Computed values

MACE-MPA-0 (machine-learned potential) run on CuPtW (P4/nmm) (remark: without LO-TO splitting) finished: top zone-centre optical mode = 206 cm^-1
PET-OMat-S (machine-learned potential) run on ErSr3Mg8 (P-4m2) finished: transverse elastic wave velocity in the polycrystal = 2.409 km s⁻¹, elastic-constant Debye temperature T_D = 257.7 K
LDA run on BiAg3Te4 (I-42m) finished: calculated energy band gap = 0.00 eV
PBEsol run on Ga2PdCaSi (Imm2) finished: formation energy from the elements = -0.61 eV per atom